First-principles data

r2SCAN meta-GGA predicts that intermetallic Ba2Pd4Zn3Ga (space group P-4m2) has a formation energy from the elements of -0.6 eV/atom.
DFT-LDA predicts that C28H18P6 (space group P-1) (remark: doubtful) has a directional harmonic mean hole mass ⟨1/m_h*⟩⁻¹ of 0.669 m_0.
r2SCAN meta-GGA gives intermetallic Mg2Cu (space group Fm-3m) (in the Mg2Ni lattice) an electronic density of states near the Fermi level (within about 0.2 eV) of 0.435 states/eV per atom, an average band velocity magnitude at E_F of 10.01 10⁵ m/s, an arithmetic mean of the Voigt and Reuss shear moduli of 13.68 GPa, an aggregate Young's modulus Y (VRH) of 38.36 GPa, a C11 of 100.5 GPa and a C12 of 47.91 GPa.
DFT (PBEsol) gives SrPO3 (space group I4/mmm) an electron band mass of 0.33 m_0.